{"formula": "gaseous [ZnCl(OiPr)]2", "xc": "PBE0-D3(BJ)", "interatomic distance between the central zinc atom and the chlorine atom of the ligand [Å]": 2.102, "shortest Zn-O bond length (center to ligand) [Å]": 1.914, "maximum centre–ligand Zn–O bond distance [Å]": 1.926, "IAO net atomic charge on the central zinc atom [e]": 1.43, "net atomic charge of the central zinc atom by Bader partitioning [e]": 1.23, "r(M···M) between the two central atoms [Å]": 2.872}
{"formula": "post-reactive complex for MoCl₄ + Zn(C₂H₅)₂ → Mo(C₂H₅)Cl₃ + Zn(C₂H₅)Cl (ligand exchange, gas phase)", "case": "triplet", "xc": "ωB97X-D3(BJ)", "Zn-Cl bond distance (bond that forms during the reaction) [Å]": 2.31, "Mayer bond order of the Zn–Cl bond formed in the reaction": 0.54}
{"formula": "gaseous ZnCl(OEt)", "case": "name: chloro(ethoxo)zinc", "xc": "ωB97X-D3(BJ)", "d(Zn–Cl) [Å]": 2.086, "d(Zn–O) [Å]": 1.770, "angle subtended at Zn by Cl and O [deg]": 176}
{"formula": "gaseous ZnCl(OCH2CF3)⁻", "case": "doublet, anion of: chloro(2,2,2-trifluoroethoxo)zinc", "xc": "ωB97X-D3(BJ)", "d(Zn–Cl) [Å]": 2.292, "d(Zn–O) [Å]": 1.916, "angle subtended at Zn by Cl and O [deg]": 112}
{"formula": "gaseous ZnCl(OSiH3)", "xc": "PBE0-D3(BJ)", "interatomic distance between the central zinc atom and the chlorine atom of the ligand [Å]": 2.059, "interatomic distance between the central zinc atom and the oxygen atom of the ligand [Å]": 1.743, "IAO net atomic charge on the central zinc atom [e]": 1.40, "net atomic charge of the central zinc atom by Bader partitioning [e]": 1.20}
{"formula": "the reactant complex of the gas-phase ligand exchange SnCl2 + Zn(C2H5)2 → Sn(C2H5)Cl + Zn(C2H5)Cl", "case": "singlet", "xc": "ωB97X-D3(BJ)", "Zn-Cl bond distance (bond that forms during the reaction) [Å]": 2.92, "Mayer bond order of the Zn–Cl bond formed in the reaction": 0.11}
{"formula": "the product complex of the gas-phase ligand exchange ZnCl2 + AlH3 → ZnHCl + AlH2Cl", "case": "singlet", "xc": "ωB97X-D3(BJ)", "Zn-Cl bond length (bond that breaks during the reaction) [Å]": 3.96, "MBO(Zn–Cl) for the bond broken during the reaction": 0.00, "Al-H bond length (bond that breaks during the reaction) [Å]": 4.27, "MBO(Al–H) for the bond broken during the reaction": 0.02, "Zn-H bond distance (bond that forms during the reaction) [Å]": 1.53, "Mayer bond order of the Zn–H bond formed in the reaction": 0.97}
{"formula": "transition state of the gas-phase ligand metathesis of HfCl₄ with Zn(C₂H₅)₂ yielding Hf(C₂H₅)Cl₃ and Zn(C₂H₅)Cl", "case": "singlet path", "xc": "ωB97X-D3(BJ)", "interatomic distance R(Zn-Cl) of the incipient bond [Å]": 2.70, "Zn–Cl Mayer bond order (forming bond)": 0.21}
{"formula": "gaseous ZnCl2(thf)", "case": "thf: tetrahydrofuran", "xc": "PBE0-D3(BJ)", "interatomic distance between the central zinc atom and the chlorine atom of the ligand [Å]": 2.118, "interatomic distance between the central zinc atom and the oxygen atom of the ligand [Å]": 2.078, "IAO net atomic charge on the central zinc atom [e]": 1.38, "net atomic charge of the central zinc atom by Bader partitioning [e]": 1.17}
{"formula": "transition state of the gas-phase ligand metathesis of SiHCl₃ with Zn(C₂H₅)₂ yielding SiHCl₂CH₂CH₃ and Zn(C₂H₅)Cl", "case": "singlet path", "xc": "ωB97X-D3(BJ)", "interatomic distance R(Zn-Cl) of the incipient bond [Å]": 2.59, "Zn–Cl Mayer bond order (forming bond)": 0.26}
{"formula": "the gas-phase ligand exchange CrO2Cl2 + Zn(C2H5)2 → CrO2(C2H5)Cl + Zn(C2H5)Cl", "xc": "ωB97X-D3(BJ)", "r_Zn–Cl (new bond in product 2) [Å]": 2.11, "MBO(Zn–Cl) for the new bond in the second product": 1.02, "Hirshfeld (stockholder) charge on the second product's Zn atom [e]": 0.50}